Computed values

m-hafnium oxide, Cu_i defect, net spin 0 μB at charge +3 and 1 μB at charge +2 by DD-r2SCAN (remark: such values missed their lab check) -> emission width at 0 K (electron capture at charge +3) 0.60 eV